single Si adatom on α-quartz SiO2(0001) with 9.7 geminal silanols per nm² | r2SCAN+rVV10 (remark: not checked against measurements) | adsorption energy from the free atom, in one structure with a surface group's bond to H opened -3.617 eV